Simulation summary

Crystal  Symmetry  Case  Theory  Remark  Result
tetragonal Y2SiGeO7  P4_3, tetragonal  -  r²SCAN  -  mean electron effective mass 0.54 m_e
stannite SnCdCu2Se4  -  Cr at the Cu position, on 1 of 10 sublattice sites  r²SCAN+rVV10  doubtful: the moment doesn't fit the electron count, so bands are partly filled on this k-mesh  net spin moment of the cell 4.75 μB; largest spin moment on one atom 3.882 μB
tetragonal ZnSc2La  P4/mmm, tetragonal  -  r²SCAN  -  density of states within about 0.4 eV of the Fermi level 1.139 states/eV per atom
monoclinic ZrSiGe  Pm, monoclinic  -  HISS  -  calculated band gap 0.00 eV
Ni2AgIn  P-3m1  (10-10) surface, 14.6 Å film  PET-OMat-S (machine-learned potential)  doubtful: the cells may differ in a second way, such as a distortion that only some of them made, so their differences needn't come from the stated change  surface energy 1.15 J/m2
hexagonal ordered W0.5Mo0.5Se2  P-6m2, hexagonal  neutral F interstitial, 24-atom cell, μ_i = μ_i(pure element)  rVV10  -  formation energy -0.19 eV
Pd2CuSn  P4/mmm  In substituting for Sn, 1 in 8  GGA-PBEsol  -  density of states within about 0.4 eV of the Fermi level 0.440 states/eV per atom
tetragonal HfScSb  P4/nmm, tetragonal  -  r²SCAN  -  lattice constant a 4.202 Å; lattice constant c 7.761 Å
tetragonal CuPtW  P4/nmm, tetragonal  neutral H interstitial, cell size N_atoms = 54  HISS  -  density of states within about 0.4 eV of the Fermi level 0.244 states/eV per atom
MgLa2Al  P4/mmm  (110) surface, 5.3 Å film  r²SCAN  -  work function 3.24 eV
triclinic BaAs2Te2Se6  P-1, triclinic  neutral vacant As site, 33-atom cell, μ_i = μ_i(pure element)  rev-vdW-DF2  doubtful: it includes the strain energy of another functional's geometry  formation energy 0.97 eV
Ru2WTa3  -  slab cut parallel to the (101) plane, approx. thickness: 9 Å, orientation: {310} (parent cubic basis), substitution: Co for outermost Ru  N12  -  calculated band gap 0.00 eV
TiNi5  -  (010) film, about 10 Å thick, with Au for the outermost Ni  optB86b-vdW  -  density of states within about 0.2 eV of the Fermi level 0.613 states/eV per atom
CrWCN  P3m1  S substituting for N, 1 in 9  r²SCAN  -  density of states within about 0.4 eV of the Fermi level 0.528 states/eV per atom
monoclinic Sc3AsTe(010) surface  P2_1/m, monoclinic  thickness t = 7.9 Å  LDA  -  density of states within about 0.2 eV of the Fermi level 1.044 states/eV per atom
Sc4IrCu2In  R-3m  (11-20) surface, 9.3 Å film  r²SCAN  -  work function 3.63 eV
wolframite-type WMgO4(001) surface  P2/c, monoclinic  thickness t = 4.9 Å  PBE0@PBE  -  ionization energy 9.35 eV
trigonal InCuAgAu(11-20) surface  P3m1, trigonal  thickness t = 6.0 Å  SOGGA  doubtful  density of states within about 0.2 eV of the Fermi level 0.358 states/eV per atom
ScCoH3  Cmcm  (100) surface, 5.2 Å film  GGA-PBEsol  -  net magnetic moment 0.10 μB/atom
rutile-type IrO2(101) surface  -  thickness t = 7.7 Å  r²SCAN+D3(BJ)  -  surface energy 2.25 J/m2
ScInN2  C2/c  neutral N vacancy (next to 4 In and 2 Sc), 32-atom cell, from the pure elements  HSE  doubtful: it includes the strain energy of another functional's geometry  formation energy 2.62 eV
V2Pt9Ga  P4/mmm  -  PBEsol+DMFT  -  largest lasting moment of a d shell in the paramagnet 1.084 μB; largest instantaneous moment of a d shell 2.081 μB
monoclinic Mg5SrSe6  C2/m, monoclinic  -  HSE  -  hole mass (harmonic mean over directions) 0.387 m_e
tetragonal CuNiSc  I4mm, tetragonal  -  LDA  -  density of states within about 0.2 eV of the Fermi level 0.731 states/eV per atom; mean Fermi velocity 3.280 10⁵ m/s
CaOBr  C2/m  -  LDA  -  calculated band gap 2.81 eV
lautite (CuAsS)  -  (110) face, thickness t = 5.3 Å  r²SCAN  -  electron affinity 4.88 eV
rhombohedral Ga2YLaO6  R32, rhombohedral  -  r²SCAN  -  mean electron effective mass 0.51 m_e
InFeIr2O7  Imma  -  GGA-PBEsol  not the ground state  density of states within about 0.4 eV of the Fermi level 0.661 states/eV per atom; spin polarisation near the Fermi level -6.77 %; highest zone-centre vibration of the computed cell 786.8 cm⁻¹; largest spin moment on one atom 3.529 μB; energy of mixing from In2Ir2O7 and Fe2Ir2O7 in the Fd-3m structure -9.584 meV/atom
rhombohedral Ga3In4P2As5  R3m, rhombohedral  neutral As antisite on the P site (site 1 of 2), cell size N_atoms = 42  r²SCAN  -  mean outward shift of the defect site's first shell of neighbours 0.063 Å; largest shift of a host atom 0.064 Å
cubic PbZn3Se4  Pm-3m, cubic  -  MACE-MPA-0 (machine-learned potential)  doubtful: the cell and its end members may not have kept one structure  energy of mixing from PbSe and ZnSe in the Fm-3m structure 133.0 meV/atom
Co2Ni3  I4/mmm  (101) surface, 9.7 Å film  r²SCAN  -  net magnetic moment 1.21 μB/atom
tetragonal ordered Cd0.25Hg0.75Te  I-42m, tetragonal  -  r²SCAN  -  lattice constant a 6.572 Å; lattice constant c 13.15 Å; density 7.160 g/cm³; mean distance to the nearest neighbour 2.844 Å; mean distance from Hg to its 4 nearest neighbours 2.848 Å